DFT results

We ran HSE03 on Te_{Br} in a sheet of Sr2SeBr2 (1 in 14) and found that its electron affinity is 5.55 eV. When Cr2MnZnF8 in C2/m, #12 is calculated with MACE-MPA-0 (machine-learned potential) (remark: not the ground state), the volume is 13.4 Å³ per atom. When InBPSb in P3m1, #156 is calculated with hybrid DFT (HSE06), the volume is 21.6 Å³ per atom. When RhPd5Au3 in Imm2, #44 is calculated with DFT-PBEsol, the density of states within about 0.4 eV of the Fermi level is 1.438 states/eV per atom, the spin polarisation near the Fermi level is -8.41 %, the largest spin moment on one atom is 0.452 μB and the energy of mixing from RhPd8 and RhAu8 in the I4/mmm structure is -29.64 meV/atom. We ran DFT (r2SCAN) on neutral V_{Cu} in Ta2CuAl5 in P4/mmm, #123 (32-atom cell) and found that its mean outward shift of the defect site's first shell of neighbours is -0.005 Å and its largest shift of a host atom is 0.024 Å. We ran DFT (r2SCAN) on Cd_{In} in Y2ZrInC in P4/mmm, #123 (1 in 6) and found that its lattice constant a is 4.881 Å, its lattice constant c is 4.626 Å, its mean distance from the doped site to its 12 nearest neighbours is 3.386 Å and its change in volume per atom is 0.103 %. We ran hybrid DFT (HSE06) on a (100) slab of PtAuCuIn in I-4m2, #119 (4.0 Å film) (remark: doubtful) and found that its density of states within about 0.2 eV of the Fermi level is 0.247 states/eV per atom. We ran r2SCAN+rVV10 on Si_{C} (6-fold site) in Cr3C2 in Cmcm, #63 (1 in 12) and found that its density of states within about 0.4 eV of the Fermi level is 0.776 states/eV per atom. We ran hybrid DFT (HSE06) on Pb substituting for In in InGaAl2O6 in R3m (1 in 4) (remark: doubtful) and found that its net spin moment of the cell is 0.500 μB and its largest spin moment on one atom is 0.151 μB. When Li2CuRhO4 in P2/m, #10 is calculated with r2SCAN-L, the density of states within about 0.4 eV of the Fermi level is 0.398 states/eV per atom, the spin polarisation near the Fermi level is -2.95 % and the largest spin moment on one atom is 0.409 μB. When CaY2Au3 in P4/mmm is calculated with DFT-PBEsol, the density of states within about 0.4 eV of the Fermi level is 0.605 states/eV per atom. When a (001) slab of ordered Cs0.5Li0.5I in P4/nmm, #129 (10.5 Å film) is calculated with hybrid DFT (HSE06), the surface energy is 0.06 J/m².